DFT results

Compound  Symmetry  Theory  Remark  Formation energy from the elements [eV per atom]
HfPdSn  Cmcm  PET-OMAD-S (machine-learned potential)  -  -0.65
RhPdAs  F4̄3m  PET-OMat-S (machine-learned potential)  -  -0.38
BaSrZnB₂O₆  Cm  vdW-DF-C09  doubtful: it includes the strain energy of another functional's geometry  -2.77
Ag₃O  P3̄1m  HSE06  -  0.01
SrCa₃Pb₆Ga₂  R3m  LDA  -  -0.33
Ta₂WMoC₂  Pm  LAK  doubtful: it includes the strain energy of another functional's geometry  -0.37
Ba₂ZrSnO₆  I4/m  vdW-DF-cx  -  -3.06
BaRh₂GeP  I4mm  r2SCAN+rVV10  -  -0.99
MgScCu  P6̄2m  r2SCAN  -  -0.16
Ti₄Ru₃Cu  Pmmm  PBEsol  -  -0.57
BaMgZn₂Ga₂  P3̄m1  PET-OMat-S (machine-learned potential)  -  -0.28
GePbC₃  R3̄m  r2SCAN+rVV10  -  1.17
Ta2TiNb3  R-3m  HSE06  -  0.09
AuAlO2  Pna21  LDA  doubtful: it includes the strain energy of another functional's geometry  -1.79
Ga₃Al₃Sb₄As₂  P3m1  HSE06  doubtful: it includes the strain energy of another functional's geometry  -0.34
MgZn₂S₃  P4̄m2  PBEsol  -  -1.02